{"compound": "TaS2", "system": "2D slab", "method": "rSCAN", "electron work function [eV]": 6.1}
{"compound": "PtClBr", "system": "2D slab, bilayer, 180° twist, Br on top of Br", "method": "DFT-LDA", "remark": "doubtful", "electron work function [eV]": 5.5}